## Hf2MoPt (Fm-3m)
r2SCAN results
volume: 18 Å³/atom

## TaAs (tantalum monoarsenide) (I4₁md)
r2SCAN results
elastic constant C44: 91.85 GPa
highest zone-centre vibration of the computed cell: 274.3 cm⁻¹
Poisson's ratio (Hill average): 0.267
longitudinal speed of sound in a polycrystal: 5.176 km/s
transverse speed of sound in a polycrystal: 2.919 km/s
elastic Debye temperature: 373.1 K